DFT results

Q: What does EAM (force field) give for the (1 1 0) face of W-Cu-Al compound WCu₄Al₃ in P4/mmm (7.8 Å film)?
A: The surface energy per unit area is 1.60 J m⁻².

Q: What does r2SCAN give for WPd2Pt in Fmmm?
A: The average distance between Pt and its 12 nearest neighbours is 2.770 angstrom.